an O vacancy in amorphous In-Ga-Zn oxide (In:Ga:Zn = 2:1:2), 161-atom sample no. 2 by HISS (remark: a learned potential made the glass; not checked against measurements) → long-range diffusion barrier relative to the most stable site, q = +2 1.51 eV